First-principles data

Task: estimate the perturbation theory (r2SCAN) result for Pb₂TeSe (R3̄m, No. 166) (temperature: 900, bands: hse06, carriers: electrons, doping: 19).
Answer: AMSET input high-frequency relative permittivity 20.3

Task: estimate the perturbation theory (r2SCAN) result for InSbSe (Pm, No. 6).
Answer: AMSET input high-frequency relative permittivity 7.8

Task: estimate the perturbation theory (r2SCAN) result for AgCd₂GaTe₄ (I4̄2m, No. 121) (temperature: 300, bands: hse06, carriers: electrons, doping: 19).
Answer: AMSET input high-frequency relative permittivity 8.5

Task: estimate the perturbation theory (r2SCAN) result for HgP₂ (Pna2₁, No. 33) (temperature: 600, bands: hse06, carriers: holes, doping: 19).
Answer: AMSET input high-frequency relative permittivity 11.6

Q: What does perturbation theory (r2SCAN) give for Hf₄Zr₆Co₉AuSn₂Bi₈ (P4̄, No. 81) (temperature: 900, bands: hse06, carriers: electrons, doping: 19)?
A: The AMSET input high-frequency relative permittivity is 19.0.

Q: What does perturbation theory (r2SCAN) give for Lu3Au3Bi4 (I-43d) (temperature: 300, bands: hse06, carriers: holes, doping: 19)?
A: The AMSET input high-frequency relative permittivity is 33.1.

Task: estimate the perturbation theory (r2SCAN) result for ZnBiSb (P4₁2₁2, No. 92) (temperature: 600, bands: hse06, carriers: electrons, doping: 19).
Answer: AMSET input high-frequency relative permittivity 15.8

Q: What does perturbation theory (r2SCAN) give for HgIn₂Te₄ (P4̄2c, No. 112) (temperature: 600, bands: hse06, carriers: holes, doping: 19)?
A: The AMSET input high-frequency relative permittivity is 9.7.